DFT results

Crystal	Space group	Case	Functional	Remark	Result
In5Sn2	C2/m	under uniaxial strain of +1.5% in the [100] direction, other dimensions fixed	DFT (PBEsol)	-	energy relative to the unstrained cell 0.794 meV/atom; uniaxial stress, positive in tension 1.167 GPa
Rb3TaTe4	I-43m	biaxially strained by +3.6% in the (001) plane	SevenNet-0 (machine-learned potential)	-	energy relative to the unstrained cell 5.859 meV/atom; mean in-plane stress, positive in tension 0.533 GPa
CrRh2Pb	I4/mmm	biaxially strained by -1% in the (001) plane	PET-OMat-S (machine-learned potential)	-	energy relative to the unstrained cell 1.373 meV/atom; mean in-plane stress, positive in tension -1.373 GPa
InGaSSe	R3m	biaxially strained by +1.6% in the (0001) plane	DFT-LDA	-	energy relative to the unstrained cell 4.005 meV/atom; mean in-plane stress, positive in tension 1.601 GPa
Nb3AlN2	P63/mmc	biaxially strained by -3% in the (0001) plane	SevenNet-0 (machine-learned potential)	-	energy relative to the unstrained cell 3.393 meV/atom; mean in-plane stress, positive in tension -1.562 GPa
hcp elemental ruthenium	P63/mmc	biaxially strained by +1.6% in the (0001) plane	GFN1-xTB (tight binding)	-	energy relative to the unstrained cell 10.27 meV/atom; mean in-plane stress, positive in tension 6.735 GPa
MnPt3	P4/mmm	biaxially strained by +0.8% in the (001) plane	SevenNet-0 (machine-learned potential)	-	energy relative to the unstrained cell 1.439 meV/atom; mean in-plane stress, positive in tension 2.001 GPa
InGa5B2P8	R3m	+1.6% uniaxial strain along [0001], other dimensions held	r2SCAN meta-GGA	-	energy relative to the unstrained cell 3.196 meV/atom; uniaxial stress, positive in tension 3.430 GPa
CdAl2O4	P21/m	+2% biaxial strain in the (001) plane, other dimensions held	r2SCAN meta-GGA	-	energy relative to the unstrained cell 10.92 meV/atom; mean in-plane stress, positive in tension 8.565 GPa
Hf6PtAl2	P-62m	+0.8% uniaxial strain along [1-100]	SevenNet-l3i5 (machine-learned potential)	-	energy relative to the unstrained cell 0.304 meV/atom; uniaxial stress, positive in tension 0.619 GPa
In5SnSb2AsTe	P1	biaxially strained by +2% in the (001) plane	BEEF-vdW	-	energy relative to the unstrained cell 4.659 meV/atom; mean in-plane stress, positive in tension 1.028 GPa
PtCu3	Pmm2	-3% uniaxial strain parallel to [010]	MEAM (force field)	doubtful: it relaxed to a cell whose proportions differ from the given one's by over 8%	energy relative to the unstrained cell 6.278 meV/atom; uniaxial stress, positive in tension -5.204 GPa
C3Si	Pmma	biaxially strained by +1.5% in the (001) plane	rSCAN	-	energy relative to the unstrained cell 5.995 meV/atom; mean in-plane stress, positive in tension 9.057 GPa
C4H5NO4Se	P-1	+1.6% uniaxial strain parallel to [010]	rVV10	doubtful: a label or description may not fit the structure that was computed	energy relative to the unstrained cell 0.067 meV/atom; uniaxial stress, positive in tension 0.118 GPa
PdPbI6	R-3m	biaxially strained by -0.75% in the (0001) plane	r²SCAN-L	-	energy relative to the unstrained cell 0.331 meV/atom; mean in-plane stress, positive in tension -0.125 GPa
Fe5Pt4Ni	Pmmm	(001) biaxial strain, ε_∥ = +3.6%, ε_⊥ = 0	EAM (force field)	-	energy relative to the unstrained cell 39.51 meV/atom; mean in-plane stress, positive in tension 13.24 GPa